DFT results

[DFT-r2SCAN] MoNa2Te4O12 [C2/c]: modulus of rigidity (G) = 19 GPa, Young's modulus (Y) = 49 GPa
[r2SCAN+U] PdMnTeO6 [P312]: largest atomic magnetic moment = 2.63 μB, μ_0M_s = 0.00 T, energy gain of the FM state over the most stable alternative spin configuration = -17 meV per magnetic atom
[an estimate of Ce³⁺'s light (r2SCAN+U ΔSCF and a learned potential's force constants, scaled to measurement)] Y2Ca3Si3O12 [I4_1/acd]: predicted energy of the 5d–4f luminescence of Ce³⁺ = 2.08 eV
[DFT-r2SCAN] NaBa24N8F23 [Cm], (20-1) surface: surface energy σ = 0.23 J/m2
[r2SCAN, against HSE06's band edges] ZnCu2SiTe4 [Pmn2_1], H_i: defect donor level below the conduction band edge = 0.94 eV, E_A − E_V = 0.24 eV, depth of the deepest CTL from the closest band edge = 0.24 eV, ΔE_form(H_i, q = +1) at the VBM = 1.54 eV
[DFT-r2SCAN] AgPd2Hf [I4/mmm]: K_0 = 171 GPa
[DFT-r2SCAN] CsTi3O6 [C2/m]: modulus of rigidity (G) = 32 GPa, Young's modulus (Y) = 84 GPa
[r2SCAN+rVV10] In37Sc47Li6Cs6Te96 [P-3m1], non-spin-polarized: density = 5.52 g/cm³, atomization energy per atom = 3.93 eV atom⁻¹, DOS(E_F) = 0.035 per eV per atom
[DFT-r2SCAN] Ti5Pt2AuC4 [P-3m1]: density = 9.86 g/cm³, energy relative to the most stable decomposition products = 61 meV per atom, atomization energy per atom = 6.56 eV atom⁻¹, DOS(E_F) = 0.25 per eV per atom
[optB86b-vdW] K2PdAu2 [Cmce]: ΔE_f = -0.27 eV atom⁻¹
[r2SCAN+rVV10] GeNCl [R3m]: K_0 = 63 GPa
[DFT-HSE06] Al17ZnTiAs19 [P1]: calculated E_g = 1.83 eV